Compound, Symmetry, System, Method, Remark, Result
cubic Y2O3, Ia-3, "interstitial O next to interstitial O, charge -1, spin 1/2, about C1 symmetry, nucleus: O with 1 O at 1.46 Å and 3 Y at 2.21 to 2.39 Å, part of the defect, 5.63 Å from the atom with the most spin", DD-PBE0 on HSE06 geometries, this charge is never the stable one, "¹⁷O Fermi contact term -0.03 MHz; axial component of the ¹⁷O hyperfine tensor, (A∥ − A_iso)/2 -0.15 MHz; nuclear quadrupole coupling constant of ¹⁷O -18.4 MHz; local spin population from Voronoi analysis 0.000 electrons"
monoclinic hafnia, "P21/c, no. 14", "interstitial H atom paired with a substitutional Y impurity at the Hf site, charge -1, spin 1/2, about C1 symmetry, nucleus: O with 4 Hf at 2.12 to 2.29 Å, 2.13 Å from the atom with the most spin", PBEsol on HSE06 geometries, this charge is never the stable one, "¹⁷O Fermi contact term -0.19 MHz; axial component of the ¹⁷O hyperfine tensor, (A∥ − A_iso)/2 -6.04 MHz; nuclear quadrupole coupling constant of ¹⁷O -0.29 MHz; local spin population from Voronoi analysis 0.077 electrons"
hexagonal lanthana, "P-3m1, no. 164", "substitutional Mn impurity at the La site, charge +1, spin 3/2, about Cs symmetry, nucleus: O with 1 Mn at 1.79 Å and 3 La at 2.55 to 2.70 Å, 1.79 Å from the atom with the most spin, mean of 2 alike", DFT-HSE06, this charge is never the stable one, "¹⁷O Fermi contact term -4.73 MHz; axial component of the ¹⁷O hyperfine tensor, (A∥ − A_iso)/2 7.44 MHz; nuclear quadrupole coupling constant of ¹⁷O -4.84 MHz; asymmetry parameter of the electric-field-gradient (EFG) tensor 0.25; local spin population from Voronoi analysis 0.044 electrons; atomic s spin population ρ_s (PAW sphere) 0.002 electrons"
rutile TiO2, P42/mnm, "Ga on Ti's site next to a vacancy of O, charge 0, spin 1/2, about C1 symmetry, nucleus: O with 3 Ti at 1.86 to 2.02 Å, 2.02 Å from the atom with the most spin", r2SCAN on HSE06 geometries, the defect's images may have set the spin's place; in a test radical the isotropic part was over 25% off the all-electron value, "¹⁷O Fermi contact term 4.10 MHz; axial component of the ¹⁷O hyperfine tensor, (A∥ − A_iso)/2 -2.14 MHz"
monoclinic zirconium dioxide, -, "substitutional Rh impurity at the Zr site, charge +1, spin 1, about C1 symmetry, nucleus: O with 1 Rh at 1.91 Å and 2 Zr at 2.13 to 2.14 Å, 1.91 Å from the atom with the most spin, mean of 2 alike", DFT-HSE06, -, "¹⁷O Fermi contact term -5.63 MHz; axial component of the ¹⁷O hyperfine tensor, (A∥ − A_iso)/2 -8.85 MHz; nuclear quadrupole coupling constant of ¹⁷O -6.65 MHz; asymmetry parameter of the electric-field-gradient (EFG) tensor 0.13; local spin population from Voronoi analysis 0.085 electrons; atomic s spin population ρ_s (PAW sphere) 0.002 electrons"
periclase (magnesia), -, "substitutional N impurity at the O site paired with a substitutional Li impurity at the Mg site, charge +1, spin 1/2, about C1 symmetry, nucleus: O with 5 Mg at 2.02 to 2.07 Å and 1 Li at 2.22 Å, 2.74 Å from the atom with the most spin", DFT-HSE06, this charge is never the stable one, "¹⁷O Fermi contact term -2.39 MHz; axial component of the ¹⁷O hyperfine tensor, (A∥ − A_iso)/2 -3.26 MHz; nuclear quadrupole coupling constant of ¹⁷O 1.09 MHz; asymmetry parameter of the electric-field-gradient (EFG) tensor 0.53; local spin population from Voronoi analysis 0.017 electrons; atomic p spin population ρ_p (PAW sphere) 0.015 electrons"
argutite (germania), -, "substitutional Sc impurity at the Ge site, charge 0, spin 1/2, about Cs symmetry, nucleus: O with 3 Ge at 1.89 to 1.91 Å, 2.61 Å from the atom with the most spin, mean of 2 alike", r2SCAN on HSE06 geometries, in a test radical the isotropic part was over 25% off the all-electron value, "¹⁷O Fermi contact term -5.79 MHz; axial component of the ¹⁷O hyperfine tensor, (A∥ − A_iso)/2 -7.76 MHz"
zircon-type hafnium orthosilicate, -, "substitutional Al impurity at the Si site paired with a substitutional Al impurity at the Si site, charge -1, spin 1/2, about Cs symmetry, nucleus: O with 1 Si at 1.63 Å and 2 Hf at 2.11 to 2.30 Å, 2.79 Å from the atom with the most spin, mean of 2 alike", r2SCAN on HSE06 geometries, this charge is never the stable one; in a test radical the isotropic part was over 25% off the all-electron value, "¹⁷O Fermi contact term -5.37 MHz; axial component of the ¹⁷O hyperfine tensor, (A∥ − A_iso)/2 -6.07 MHz"
alpha-aluminum oxide, "R-3c, no. 167", "substitutional Ru impurity at the Al site, charge -2, spin 1/2, about C1 symmetry, nucleus: O with 3 Al at 1.79 to 1.95 Å and 1 Ru at 2.14 Å, 2.14 Å from the atom with the most spin, mean of 2 alike", r2SCAN on HSE06 geometries, this charge is never the stable one; in a test radical the isotropic part was over 25% off the all-electron value, "¹⁷O Fermi contact term -6.87 MHz; axial component of the ¹⁷O hyperfine tensor, (A∥ − A_iso)/2 -1.31 MHz"
ordered Hf0.5Zr0.5O2, "Pc, no. 7", "substitutional Y impurity at the Hf site paired with a substitutional La impurity at the Hf site, polar orthorhombic phase, Hf and Zr in alternate (001) planes, charge -1, spin 1/2, about C1 symmetry, nucleus: O with 1 Zr at 2.07 Å, 1 O at 2.13 Å, 1 Y at 2.22 Å and 1 La at 2.29 Å, with the most spin", PBEsol on HSE06 geometries, this charge is never the stable one, "¹⁷O Fermi contact term -36.6 MHz; axial component of the ¹⁷O hyperfine tensor, (A∥ − A_iso)/2 -70.8 MHz; nuclear quadrupole coupling constant of ¹⁷O -7.24 MHz; local spin population from Voronoi analysis 0.448 electrons"
alpha-quartz SiO2, P3221, "Ge on Si's site next to interstitial Cu, charge +2, spin 1/2, about C1 symmetry, nucleus: O with 2 Si at 1.63 to 1.66 Å, 2.46 Å from the atom with the most spin", r2SCAN on HSE06 geometries, in a test radical the isotropic part was over 25% off the all-electron value, "¹⁷O Fermi contact term -13.0 MHz; axial component of the ¹⁷O hyperfine tensor, (A∥ − A_iso)/2 -3.71 MHz"
monoclinic gallium(III) oxide, -, "substitutional Mo impurity at the Ga site, charge +1, spin 1, on the Ga site with 6 O at a mean 2.00 Å, about C1 symmetry, nucleus: O with 2 Ga at 1.84 to 1.96 Å and 1 Mo at 2.03 Å, 2.03 Å from the atom with the most spin", DFT-HSE06, -, "¹⁷O Fermi contact term -1.94 MHz; axial component of the ¹⁷O hyperfine tensor, (A∥ − A_iso)/2 -3.78 MHz; nuclear quadrupole coupling constant of ¹⁷O 4.74 MHz; asymmetry parameter of the electric-field-gradient (EFG) tensor 0.49; local spin population from Voronoi analysis 0.092 electrons; atomic s spin population ρ_s (PAW sphere) 0.001 electrons"
rutile stannic oxide, "P42/mnm, no. 136", "substitutional N impurity at the O site paired with a substitutional Ga impurity at the Sn site, charge -1, spin 1/2, about C2v symmetry, nucleus: O with 3 Sn at 2.05 to 2.07 Å, 3.22 Å from the atom with the most spin, mean of 2 alike", DD-PBE0 on HSE06 geometries, -, "¹⁷O Fermi contact term 2.39 MHz; axial component of the ¹⁷O hyperfine tensor, (A∥ − A_iso)/2 0.30 MHz; nuclear quadrupole coupling constant of ¹⁷O 6.34 MHz; local spin population from Voronoi analysis -0.003 electrons"
bixbyite indium(III) oxide, "Ia-3, no. 206", "substitutional Zn impurity at the In site paired with a substitutional N impurity at the O site, charge +2, spin 1, on the In site with 6 O at a mean 2.19 Å, about C1 symmetry, nucleus: O with 4 In at 2.15 to 2.24 Å, 2.98 Å from the atom with the most spin", DD-PBE0 on HSE06 geometries, -, "¹⁷O Fermi contact term -3.73 MHz; axial component of the ¹⁷O hyperfine tensor, (A∥ − A_iso)/2 -1.74 MHz; nuclear quadrupole coupling constant of ¹⁷O -1.21 MHz; local spin population from Voronoi analysis 0.024 electrons"
disilicon dinitride oxide (Si2N2O), "Cmc21, no. 36", "substitutional P impurity at the Si site paired with a substitutional B impurity at the Si site, charge +1, spin 1/2, about C1 symmetry, nucleus: O with 1 B at 1.43 Å and 1 Si at 1.62 Å, 2.47 Å from the atom with the most spin", r2SCAN on HSE06 geometries, not fully relaxed; in a test radical the isotropic part was over 25% off the all-electron value, "¹⁷O Fermi contact term -9.92 MHz; axial component of the ¹⁷O hyperfine tensor, (A∥ − A_iso)/2 -10.9 MHz"
4H-silicon carbide, "P63mc, no. 186", "substitutional S impurity at the C site paired with a substitutional O impurity at the C site, 4H polytype, charge +1, spin 1/2, on the hexagonal site of C and the hexagonal site of C, about C1 symmetry, nucleus: O with 3 Si at 1.77 to 1.87 Å, part of the defect, 1.81 Å from the atom with the most spin", PBEsol on HSE06 geometries, probably depends on the cell's size; sensitive to the k-mesh, "¹⁷O Fermi contact term -81.2 MHz; axial component of the ¹⁷O hyperfine tensor, (A∥ − A_iso)/2 -1.30 MHz; nuclear quadrupole coupling constant of ¹⁷O 6.14 MHz; local spin population from Voronoi analysis 0.024 electrons"